DFT results

We ran PET-OMat-S (machine-learned potential) on Hg₅MgSe₂Te₄ (P3m1, No. 156) and found that its volume is 34.5 Å³ per atom.
We ran r2SCAN meta-GGA on Pb3STe2 (Immm) (+3% biaxial strain in the (010) plane) and found that its volume is 33.9 Å³ per atom.